Calculated properties

At the r2SCAN level, Y$_{5}$Pd$_{4}$In (P4/mmm, no. 123) shows a density of states within about 0.4 eV of the Fermi level of 0.596 states/eV per atom.

At the HSE06 level, a neutral gold antisite on the scandium site in MgScAu$_{2}$Si$_{2}$ (P$\bar{6}$m2, no. 187) (24-atom host supercell) shows a density of states within about 0.4 eV of the Fermi level of 0.239 states/eV per atom.

According to rev-vdW-DF2, antimony replacing silicon (site 5 of 5) in ordered RuGe$_{0.125}$Si$_{0.875}$ (P4/mmm, no. 123) (x_Sb = 14.3%) has a density of states within about 0.4 eV of the Fermi level of 0.294 states/eV per atom.

According to r²SCAN+D3(BJ)+SOC, a neutral P vacancy (next to 2 Ga and 2 In) in In3GaP2Sb2 (Pm) (32-atom cell) has a density of states within about 0.4 eV of the Fermi level of 0.179 states/eV per atom.

According to PBEsol, a neutral vacancy on the gallium sublattice in SrAuZnGa$_{2}$ (I$\bar{4}$m2, no. 119) (25-atom host supercell) has a density of states within about 0.4 eV of the Fermi level of 0.457 states/eV per atom.

According to HISS, a neutral Sn interstitial in NiGaSn (F-43m) (24-atom cell) has a density of states within about 0.4 eV of the Fermi level of 0.251 states/eV per atom.

At the r²SCAN+rVV10 level, a neutral vacancy on the cobalt sublattice in Ba$_{2}$CoAgN (P4/mmm, no. 123) (30-atom host supercell) (remark: doubtful) shows a density of states within about 0.4 eV of the Fermi level of 0.408 states/eV per atom, a spin polarisation near the Fermi level of -2.72 %, a net spin moment of the cell of 1.917 μB and a largest spin moment on one atom of 1.365 μB.

According to r2SCAN, hafnium replacing uranium in UReB$_{3}$ (P6$_{3}$/mmc, no. 194) (1 out of 6) has a density of states within about 0.4 eV of the Fermi level of 0.502 states/eV per atom.

According to LDA, lead replacing aluminum (next to 2 Al and 6 Au) in La$_{2}$Au$_{7}$Al$_{3}$ (P2/m, no. 10) (1 out of 6) has a density of states within about 0.4 eV of the Fermi level of 0.444 states/eV per atom.

At the HSE12s level, MnCoPd6 (P4/mmm) shows a density of states within about 0.4 eV of the Fermi level of 0.484 states/eV per atom, a spin polarisation near the Fermi level of -50.62 % and a largest spin moment on one atom of 4.544 μB.

According to r2SCAN, Se substituting for Te in Sc2Pd8Te (P4/mmm) (1 in 4) has a density of states within about 0.4 eV of the Fermi level of 0.303 states/eV per atom.

At the HSE06 level, a neutral vacancy on the vanadium sublattice in VMo$_{6}$ (R$\bar{3}$m, no. 166) (28-atom host supercell) shows a density of states within about 0.4 eV of the Fermi level of 0.501 states/eV per atom.

According to r2SCAN, a neutral La vacancy in SrCa2LaRu (P4/mmm) (30-atom cell) has a density of states within about 0.4 eV of the Fermi level of 0.845 states/eV per atom.

According to r²SCAN+D3(BJ)-ATM, Pd substituting for Rh (next to 6 Rh and 6 Ru) in Ru3RhPt (P3m1) (16.7% Pd) has a density of states within about 0.4 eV of the Fermi level of 1.049 states/eV per atom.

According to WC, Pd$_{2}$PtAl (P4/mmm, no. 123) has a density of states within about 0.4 eV of the Fermi level of 0.724 states/eV per atom.

At the r²SCAN+SOC level, Ta substituting for Nb (site 1 of 2) in Nb4ZnAlC2 (P-6m2) (1 in 16) shows a density of states within about 0.4 eV of the Fermi level of 0.424 states/eV per atom.